r²SCAN run on Y-Tl compound Y3Tl [Pm-3m, no. 221], +1.5% (111) biaxial strain finished: wavenumber of the lowest-lying optical phonon at the Brillouin zone centre (negative if imaginary) = 75.62 cm-1
SevenNet-l3i5 (machine-learned potential) run on Ti2FeRuCo2Al2 [P-4m2] finished: wavenumber of the lowest-lying optical phonon at the Brillouin zone centre (negative if imaginary) = 103.9 cm-1
PET-OMat-S (machine-learned potential) run on Sc4PtZnAlGa [R3m, no. 160] finished: wavenumber of the lowest-lying optical phonon at the Brillouin zone centre (negative if imaginary) = 30.05 cm-1
GFN1-xTB (tight binding) run on PtS [P42/mmc], +1.5% biaxial strain in the (001) plane (remark: doubtful: it relaxed to a cell whose proportions differ from the given one's by over 8%) finished: wavenumber of the lowest-lying optical phonon at the Brillouin zone centre (negative if imaginary) = 76.62 cm-1
WC run on SrC2 [P-1] finished: wavenumber of the lowest-lying optical phonon at the Brillouin zone centre (negative if imaginary) = 197.5 cm-1
PET-OMat-S (machine-learned potential) run on IrB2 [Pmmn] finished: wavenumber of the lowest-lying optical phonon at the Brillouin zone centre (negative if imaginary) = 76.75 cm-1
PET-OMat-S (machine-learned potential) run on Sn7S2Se2Te3 [C2/m, no. 12] finished: wavenumber of the lowest-lying optical phonon at the Brillouin zone centre (negative if imaginary) = -45.53 cm-1
PET-OMat-S+D3(BJ) (machine-learned potential) run on C7H6N4S [P-1], at 1.5 GPa finished: wavenumber of the lowest-lying optical phonon at the Brillouin zone centre (negative if imaginary) = 59.04 cm-1
GGA-PBEsol run on Ti-Co-Bi compound TiCoBi [F-43m, no. 216] finished: wavenumber of the lowest-lying optical phonon at the Brillouin zone centre (negative if imaginary) = 206.9 cm-1, mean electronic dielectric constant ε∞ = 22.16, long-wavelength refractive index n∞ averaged over polarisation directions = 4.708, linear birefringence (e-ray index minus o-ray index) = 0.000
MACE-MPA-0 (machine-learned potential) run on Nb-Mo-Rh compound Nb3Mo2Rh [Cmmm, no. 65] finished: wavenumber of the lowest-lying optical phonon at the Brillouin zone centre (negative if imaginary) = 109.6 cm-1
GGA-PBEsol run on NbAl5 [R32] finished: wavenumber of the lowest-lying optical phonon at the Brillouin zone centre (negative if imaginary) = 153.9 cm-1
HSE06+D3(BJ) run on C8H8Br4 [P2_1/c, no. 14], at 0.5 gigapascals finished: wavenumber of the lowest-lying optical phonon at the Brillouin zone centre (negative if imaginary) = 29.69 cm-1
GFN1-xTB (tight binding) run on hcp Cu [P63/mmc] finished: wavenumber of the lowest-lying optical phonon at the Brillouin zone centre (negative if imaginary) = 66.03 cm-1
HSE06 run on WMoS3Se, two-dimensional (2D) nanosheet, -2% in-plane uniaxial strain perpendicular to the shortest lattice vector finished: wavenumber of the lowest-lying optical phonon at the Brillouin zone centre (negative if imaginary) = 133.9 cm-1
GGA-PBEsol run on Sr-Ti-Ir-Al compound SrTiIrAl [F-43m, no. 216] finished: wavenumber of the lowest-lying optical phonon at the Brillouin zone centre (negative if imaginary) = 121.0 cm-1, linear birefringence (e-ray index minus o-ray index) = 0.000
PET-OMat-S (machine-learned potential) run on LiMnZrS4 (lithium manganese zirconium sulfide) [Imma, no. 74] (remark: doubtful: it relaxed to a cell whose proportions differ from the given one's by over 8%) finished: wavenumber of the lowest-lying optical phonon at the Brillouin zone centre (negative if imaginary) = 51.87 cm-1